[MACE-MPA-0 (machine-learned potential)] VWMn4 in P-3m1, trigonal: lowest optical phonon at the zone centre (negative if imaginary) = 65.24 cm⁻¹
[DFT (r2SCAN)] Hg3MgS4 in Amm2: lowest optical phonon at the zone centre (negative if imaginary) = 16.20 cm⁻¹
[PET-MAD-S 1.6+D3(BJ) (machine-learned potential)] RbKNaSb in P63mc, hexagonal: lowest optical phonon at the zone centre (negative if imaginary) = 38.30 cm⁻¹
[PET-OMat-S (machine-learned potential)] NbV2Pb6 in C222, orthorhombic: lowest optical phonon at the zone centre (negative if imaginary) = 16.50 cm⁻¹
[HSEsol] Nb7Mn in I4/mmm, tetragonal: lowest optical phonon at the zone centre (negative if imaginary) = 117.5 cm⁻¹
[PET-OMAD-S+D3(BJ) (machine-learned potential)] Sr2SnI6 in R-3m, rhombohedral: lowest optical phonon at the zone centre (negative if imaginary) = 18.35 cm⁻¹
[DFT (PBEsol)] Pt2NiSn in P4/mmm, tetragonal: lowest optical phonon at the zone centre (negative if imaginary) = 77.25 cm⁻¹
[DFT (LDA)] ordered In0.5Al0.5As in P3m1, trigonal: lowest optical phonon at the zone centre (negative if imaginary) = 51.59 cm⁻¹